Calculated properties

Calculations on ordered Ta₀.₅Nb₀.₅P (Pc) with HSEsol (remark: doubtful: it includes the strain energy of another functional's geometry) yield an energy of mixing from NbP and TaP in the I41md structure of -1.779 meV/atom.